{"formula": "CuTa3O8", "sg": "Pmmn", "xc": "PBEsol", "formation energy [eV per atom]": -2.48}
{"formula": "SmNi2Si", "sg": "Pnma", "xc": "PBE", "formation energy [eV per atom]": -0.67}
{"formula": "ordered Sc0.5In0.5N", "sg": "Cm", "xc": "PET-OMat-S (machine-learned potential)", "formation energy [eV per atom]": -0.82}
{"formula": "ordered Sn0.5Ge0.5S0.5Se0.5", "sg": "R3m", "xc": "PBEsol", "formation energy [eV per atom]": -0.34}